## NbNiPt₂ (Pmmn)
HSE06 hybrid DFT results
computed bandgap energy: 0.00 eV